First-principles data

methyl-functionalized amorphous SiO₂ (model of SiOCH) with 2.8 Si-CH₃/nm² and 1.4 OH/nm², reaction O-[C3H9Si]* + Ru(EtCp)2 → O-Ru(EtCp)* + [C3H9Si]EtCp (Ru(EtCp)2 = bis(ethylcyclopentadienyl)ruthenium) at a full inhibitor layer of hexamethyldisilazane (bound by SiMe3(NHSiMe3) + H* → SiC3H9* + SiC3H11N; 0.7 per nm²), lateral cell area 1.45 nm², under 10 Pa of gas by transition-state theory on rev-vdW-DF2//r²SCAN+rVV10 (remark: not checked against measurements; from a constrained structure, not a true saddle; one patch of a glass that a learned potential made; the slab may have a lower form; with estimated vibrations) → log10(k/s⁻¹) from the adsorbed state at 250 °C -28.0
CH2CCHC adsorbed on Ru(10-15) by r²SCAN+rVV10//rev-vdW-DF2 (remark: the same calculation in rev-vdW-DF2 missed its lab check) → formation energy (reference species: CH₄(g), H₂(g)) 3.31 eV